Zr on the Si site (Zr_Si) in beta-silicon carbide (neutral) was studied in PBEsol (partly with r²SCAN force constants) + T-matrix and Boltzmann transport (remark: the same calculation in r2SCAN missed its lab check; may not be converged in the phonon mesh; from a small supercell, whose images affect the defect strongly), where its threshold defect concentration (10% decrease in lattice thermal conductivity κ_lat, 300 K) equals 1.6e+18 per cm³ and its threshold defect concentration (50% decrease in lattice thermal conductivity κ_lat, 300 K) equals 5e+19 per cm³.